We ran r2SCAN+rVV10 on a single Co adatom on Cu(111) with Ge in a quarter of its top layer (remark: the added element's arrangement is assumed) and found that its nearest Cu neighbor distance in the transition-state geometry of the most favorable hop is 2.30 angstrom, its vertical distance above the clean surface's outermost atom at the saddle of the minimum-barrier hop is 1.58 angstrom, its q_Bader(TS), lowest-barrier hop is 0.21 e and its adatom spin moment magnitude (Hirshfeld) at the lowest-barrier hopping saddle point is 2.04 Bohr magnetons.

When the reaction GeH4(g) + NH2* → NH(GeH3)* + H2(g) (exchange with a surface group; the two bonds swap partners) at a surface Ga atom on otherwise clean GaN(101̄0) surface (a neighbouring N bears H, 1.32 nm² cell) is calculated with transition-state theory on RPBE//r2SCAN+rVV10 (remark: not checked against measurements), the lg(r/s⁻¹) per free surface site, gas → TS, 1 Torr, 700 °C is -1.2, the lg(r/s⁻¹) per free surface site, gas → TS, 1 Torr, 900 °C is -0.6 and the lg(r/s⁻¹) per free surface site, gas → TS, 1 Torr, 1100 °C is -0.1.

When a Pca2_1 ZrO₂ (111) slab in vacuum (6 cation layers) (polar axis c, 1×2 cell, with 2 × (OH⁻ added on the positive face and H⁺ added on the negative face), doped with 2 La for Zr and 1 O vacancy per 92 Å² cell, dopants in the outermost cation layer at the polarization's negative face) is calculated with LDA on r2SCAN+rVV10 geometries (remark: not checked against measurements; includes a lasting rearrangement of the host; sensitive to the arrangement of H), the change in vacuum-level offset upon doping (positive-polarization face minus negative-polarization face) is 0.55 eV.

When the reaction OH(surface) + HBr(g) → Br(surface) + H2O(g) on hydroxylated rutile SnO₂(110) with 4.7 terminal and 4.7 bridging OH per nm², after replacement of 2.3 OH per nm² by Br (1.29 nm² cell) is calculated with HSE06//r2SCAN+rVV10 (remark: not checked against measurements; sensitive to the slab's thickness), the avg. reaction energy, zero to current coverage is -0.43 eV and the ΔE_r averaged over the coverage interval starting at 0.8 nm⁻² and ending at this coverage is -0.41 eV.

We ran GGA-PBEsol on wurtzite Al0.75Sc0.25N with Zn on 8.33% of the cation sites and Ti on 8.33% of the cation sites (stress-free, one quasi-random Al28Sc12Ti4Zn4N48 cell, uniform polarization reversal through the layered hexagonal structure) (remark: the same calculation in r2SCAN+rVV10 missed its lab check; real films switch at far lower fields) and found that its theoretical intrinsic coercivity from the steepest slope of the polarization-reversal path, forward is 8.3 MV/cm and its intrinsic E_c from the steepest slope of the path (backward) is 7.7 MV/cm.

We ran r²SCAN on a Zn atom (bonded to 5 O; to 4 O without the defect; 2.52 Å from the defect) at interstitial H (charge -1; as a hydroxyl; nearest metals Zn at 2.4 Å, Zn at 2.5 Å, In at 2.9 Å, Zn at 3.0 Å and In at 3.1 Å) in a-In-Zn-O (cation ratio In:Zn = 1:2) (remark: such values missed their lab check; a learned potential made the glass; it may ionize in a larger cell; metals trap two of the electrons, and in HSE06 such forms are almost never as stable as charge +1; includes a lasting rearrangement of the glass) and found that its QCC C_Q for Zn-67 is 20.2 MHz and its electric-field-gradient (EFG) asymmetry η is 0.48.

When BAs (F-43m) with C on 1.56% of the B sites (5.7×10²⁰ cm⁻³) (periodic array of neutral dopants, at the undoped r2SCAN lattice, no spin-orbit coupling) is calculated with LAK on r2SCAN geometries (remark: not checked against measurements; its carriers are neither clearly free nor bound), the root-mean-square matrix element for electron scattering by dopants, multiplied by the cell volume, at wavevector transfer 0.66 Å⁻¹ and 0.01 eV from the band edge is 83 eV Å³.

When the transition state of the gas-phase ligand exchange Ru(EtCp)(dmpd) + AlCl3 → Ru(dmpd)Cl + Al(EtCp)Cl2 (singlet path, step 1 of 2; dmpd: 2,4-dimethylpentadienyl) is calculated with ωB97X-D3(BJ), the distance between the Al and C atoms that become bonded in the reaction is 2.02 angstrom and the Mayer bond order of the Al–C bond formed in the reaction is 0.78.

We ran r²SCAN on Zr-site Y in ordered Hf₀.₅Zr₀.₅O₂ [No. 7] (net spin 1 μB at charge 0 and 0 μB at charge -1) (remark: the same atoms are lower as another defect) and found that its mass-weighted atomic displacement between the relaxed 0 and -1 charge states is 2.30 amu^½ Å and its ΔR_max between charge states 0 and -1 is 0.14 angstrom.

When Os diffusion via vacancies in Nb₄N₃ (niobium nitride) [No. 139] (on Nb's site, paired with a vacancy of Nb) is calculated with r²SCAN (remark: not checked against measurements; activation energies built on it missed their lab check), the migration energy in the (001) plane is 3.30 eV, the upper limit on the migration energy for diffusion in all three dimensions is 4.06 eV and the peak energy of the highest impurity–vacancy exchange step, measured from the most strongly bound impurity–vacancy pair is 3.00 eV.

We ran r2SCAN+rVV10 on Sn 4-atom cluster on dimerized Si(100)-(2×1) carrying a single H on every dimer atom (lowest heaped or upright form) and found that its r_min(Sn-Sn) within the cluster is 2.78 angstrom, its nearest-neighbour distance to surface H is 2.40 angstrom, its Q_Bader of the cluster is 0.12 e, its Σm_Hirshfeld over the cluster atoms (spin only) is 0.0 Bohr magnetons and its cluster–support adhesion energy, E_adh (gas-phase cluster fixed in the adsorbed geometry as reference, positive for binding) is 0.65 eV.

When the ring species C(CH₃)(SiCl)CHCHCHCH adsorbed on HfSi(210) with Si as the outermost layer (b axis shortest, a axis longest) is calculated with optB88-vdW//rev-vdW-DF2 (remark: the same calculation in rev-vdW-DF2 missed its lab check; some starts fell apart, so it may be short-lived), the formation energy (gas-phase reference states: CH₄, SiH₄, HCl, H₂) is 3.82 eV.

When a surface O atom (bonded to H and Hf, and to Hf of the adsorbate; donating an H bond to O; 0.9 Å below the adsorbate-free surface's top heavy atom) beside the adsorbed product of the step O-H* + O-Hf(NEtMe)3* → (O)2Hf(NEtMe)2* + HNEtMe (earlier: Hf(NEtMe)4 binds at O-H and loses NEtMe as HNEtMe) on OH-terminated amorphous HfO₂ (6.7 OH nm⁻²) (coverage 0.84 per nm²) is calculated with r2SCAN on r2SCAN+rVV10 geometries (remark: one small patch, and a learned potential made the glass; the product may have lower forms), the ground-state q_Bader(O) is -1.32 e and the net Bader charge of the core-ionized oxygen atom, core-hole charge included is -1.01 e.

When Y at the Σ7 (21-30)[0001] symmetric tilt grain boundary in hcp Ru (one solute atom per 0.61 nm²) is calculated with GGA-PBEsol (remark: only its sign in r2SCAN was checked against measurements; the host has moments that may be an artifact), the Rice-Wang embrittlement energy per solute atom, signed negative for embrittlers and positive for cohesion enhancers, solute at its lowest-energy site on either fracture surface is -1.07 eV.

We ran rev-vdW-DF2 on r2SCAN+rVV10 geometries on one Kr atom in glassy InGaZnO₄ (remark: not checked against measurements; a learned potential made the glass; in some cells the energy may include a settling of the glass) and found that its incorporation energy at the lowest-energy site (relative to the isolated gas species, negative if bound, median of 5 supercells) is 1.92 eV.

We ran PBEsol on HSE06 geometries on a defect pair of La-site Ge and La-site Y in hexagonal La₂O₃ [No. 164] (charge 0, spin 1/2, about Cs symmetry, nucleus: Ge with 4 O at 1.88 to 1.93 Å, part of the defect and with the most spin) (remark: this charge is never the stable one) and found that its ⁷³Ge quadrupolar coupling constant is 17.4 MHz and its spin-up minus spin-down electron count in the atom's Voronoi cell is 0.394 electrons.

We ran transition-state theory with Eckart tunneling on ωB97M-V//ωB97X-D3(BJ) on SiHCl₃ + CH₃CH₂OH → SiHCl₂OCH₂CH₃ + HCl (gas-phase protonolysis) (remark: this method missed its lab check on rates; part of the path wasn't followed, so the barrier may be higher) and found that its log₁₀ reaction probability per collision (100 °C, high-pressure limit) is -11.8, its log₁₀ reaction probability per collision (200 °C, high-pressure limit) is -10.6, its log₁₀ reaction probability per collision (300 °C, high-pressure limit) is -9.7 and its log₁₀ reaction probability per collision (400 °C, high-pressure limit) is -9.1.

We ran r2SCAN + T-matrix and Boltzmann transport on Nb on In's site in zinc-blende InAs [F-43m] (charge +1, 1 unpaired electron, no free-carrier scattering, 1e20 defects/cm³) (remark: this method missed its lab check on dopants that give free carriers; the defect's scattering is probably a little low; leaves out scattering by the defect's spin or reorientation; the host's gap nearly or wholly closes in this functional; sensitive to a small gap between the defect's levels) and found that its mode-averaged phonon-defect scattering rate at 0.5 THz with only the interatomic force constants (IFCs) perturbed is 0.14 ns⁻¹, its mode-averaged phonon-defect scattering rate at 1 THz with only the interatomic force constants (IFCs) perturbed is 5.6 ns⁻¹, its mode-averaged phonon-defect scattering rate at 1.5 THz with only the interatomic force constants (IFCs) perturbed is 42 ns⁻¹ and its mode-averaged phonon-defect scattering rate at 2 THz with only the interatomic force constants (IFCs) perturbed is 49 ns⁻¹.

When the reaction Al-O + HCl → Al-Cl + H-O of one molecule with one Al-O bond in glassy Zr₂Al₂O₇ (at one 1.78 Å bond picked for a low transition state, with the attacked Al bonded to 4 O, and the leaving O to 1 Al and 2 Zr at angles of 93° and 104° to the bond) is calculated with r2SCAN on r2SCAN+rVV10 geometries (remark: the same calculation in r2SCAN+rVV10 missed its lab check on reaction energies; a learned potential made the glass; other bonds change too; the search is unsure in glasses with a metal; the molecule falls apart with no barrier; the attacked bond doesn't fully break), the energy change on reaction, starting from the free gas and the gas-free glass (negative when favoured) is 0.30 eV.

When the first transition state in the aqueous cleavage of the Si-Si bond of Si(OH)3-SiH2BH3⁻ (a cluster model of boron-doped silicon) by HF2⁻ (3 further explicit waters, etchant at 1 mol/L, associative path; at this point: Si-F forms) is calculated with B3LYP-D4/C-PCM (remark: continuum solvation is poor at so high a charge), the Si–Si distance to the leaving group is 2.342 angstrom, the imaginary frequency magnitude is 127 cm-1, the incipient Si–F bond length is 2.254 angstrom and the ∠(incoming group···central atom–leaving group) is 85 deg.

We ran r²SCAN on a defect pair of Ge-site Si and Ge-site Si in α-quartz GeO₂ [No. 152] (charge 0, C1 symmetry, local vibrational mode: the 13th highest of 16, in a phonon gap) (remark: its lab check passed, but had no case like this) and found that its harmonic vibrational frequency is 404 cm-1 and its harmonic frequency with ³⁰Si replacing ²⁸Si at both Si sites of the defect is 402 cm-1.

We ran HSE on interstitial H near the interface of amorphous SiO2 on β-Ga2O3(-201) (5.2 Å into the β-Ga2O3 from interface 2, bonded to 1 O at charge +1, bonded to 2 Ga at charge -1) (remark: one site in one model) and found that its net spin polarization N↑ − N↓ in charge state -1 is 0.00 Bohr magnetons, its closest-neighbor bond length of the H atom, to Ga, charge state -1 is 1.606 angstrom and its intrinsic atomic orbital (IAO) partial charge of H in charge state -1 is -0.16 e.

When a Si vacancy in zircon-type O₄SiZr (charge 0, spin 1, about C1 symmetry, nucleus: O with 1 Si at 1.63 Å and 2 Zr at 2.16 to 2.24 Å, 3.32 Å from the atom with the most spin) is calculated with HSE (remark: a lower, rearranged state exists; the state is in doubt), the ¹⁷O A_iso is -1.52 MHz, the ¹⁷O dipolar hyperfine coupling T (A∥ = a_iso + 2T) is -1.34 MHz, the electric quadrupole interaction constant eQV_zz/h of O-17 is -2.58 MHz, the EFG asymmetry (V_xx − V_yy)/V_zz is 0.80, the spin-up minus spin-down electron count in the atom's Voronoi cell is 0.012 electrons and the p-projected spin magnetization within the atom's PAW sphere is 0.011 electrons.

We ran rev-vdW-DF2 on CH2C(OH)CHCO adsorbed on Rh(100) and found that its adsorption-induced change in zero-point energy is 0.01 eV, its q_ads (Bader) is -0.60 e, its adsorption-induced work function shift Δφ for a surface area of 1.16 nm² per adsorbate is -0.54 eV and its highest harmonic vibrational frequency of the adsorbate is 3327 cm-1.

When the aqueous oxidation of the Si-As bond of SiH2(OH)-AsH2 (a cluster model of arsenic-doped silicon) by H2O2 with HCl (3 further explicit waters, etchant at 1 mol/L, its parts already together, multistep oxidation) is calculated with B3LYP-D4/C-PCM (remark: this method missed its lab check), the free energy rise between the two structures that determine the ωB97M-V barrier (25 °C) is 74.6 kJ mol⁻¹.

When Si-site Al in beta-N₄Si₃ [No. 176] (neutral, 1 unpaired electron, 1e20 defects/cm³, averaged over directions) is calculated with HSE06 (partly with r2SCAN force constants) + T-matrix and Boltzmann transport (remark: the same calculation in r2SCAN missed its lab check; leaves out scattering by the defect's spin or reorientation; this method makes the pure crystal's conductivity far too high), the 200 K lattice thermal conductivity is 184 W/(m K), the 400 K lattice thermal conductivity is 92.1 W/(m K) and the 600 K lattice thermal conductivity is 62.0 W/(m K).

When a C atom (bonded to 4 Si at 1.75 to 1.88 Å; 2.5 Å from the defect's centre; 1.6 Å into the 4H-SiC from the interface at the Si face (0001) of 4H-SiC) at a C dangling bond (backed by three Si, a C adatom over a second-layer C) with N in place of the C (charge 0; 0.3 Å into the amorphous SiO2 from the interface at the Si face (0001) of 4H-SiC) in a stack of SiO2 on the polar faces of 4H-SiC is calculated with r2SCAN ΔSCF on HSE06 geometries (remark: atoms' shifts narrowly missed their lab check; one small model of the interface; atoms move off their sites), the ΔBE(C 1s) vs. the interior average of defect-free 4H-SiC is -0.23 eV.

We ran B2GP-PLYP-D3(BJ)//ωB97X-D3(BJ) on the gas-phase dissociative ionization e⁻ + NbCl4(NHtBu) → NbCl3(NHtBu)⁺ + Cl + 2 e⁻ (remark: not checked against measurements) and found that its reaction threshold energy from thermochemistry at 0 K is 9.91 eV.

When a SiCH₂CHCH₂ surface species on NiSi(010) with Ni and Si in the outermost layer (axis lengths b < a < c) is calculated with rev-vdW-DF2, the q_ads (Bader) is -1.00 e, the adsorption-induced work function shift Δφ for a surface area of 1.16 nm² per adsorbate is -0.42 eV and the highest harmonic vibrational frequency of the adsorbate is 2973 cm-1.

When an ordered monolayer of the amine C12H27N (R-NH2 → RNH2*, R = dodecyl) on bare tetragonal SrTiO3(001), TiO2-ended (4.95 molecules per nm², 3 per cell) is calculated with BEEF-vdW on rev-vdW-DF2 geometries (remark: not checked against measurements), the grafting energy per molecule from the vapour onto the ungrafted surface (favourable when negative) is -1.57 eV.

We ran RPBE on r2SCAN geometries on Au on Ta's site in Ta5N6 [P63/mcm] (the lowest of the inequivalent sites) (remark: not checked against measurements) and found that its dissolution energy of Au with elemental bulk Au and Ta as reference states is 5.16 eV.

We ran r²SCAN on a 3C-SiC crystal (F-43m) with 1.5×10²¹ sulfur atoms per cubic centimeter incorporated on 3.12% of its silicon sites (periodic array of neutral dopants, at the undoped r2SCAN lattice, site symmetry 3m) (remark: not checked against measurements) and found that its lattice strain Δa/a_0 normalised by the number of dopant atoms per unit volume is 0.62 Å3 and its theoretical bandgap variation arising from impurity-induced lattice strain alone is 0.002 eV.